Simulation summary

LaScSi₃ (space group #63) was studied in linear response in r2SCAN, where its electron-phonon coupling λ equals 0.36.

Sc₈As₄Se₃ (space group #12) was studied in linear response in r2SCAN, where its electron-phonon coupling λ equals 0.28.

Ti3NbC (space group C2/m) was studied in linear response in r2SCAN, where its electron-phonon coupling λ equals 0.68.

CuCd₂ (space group #70) was studied in linear response in r2SCAN, where its electron-phonon coupling λ equals 0.36.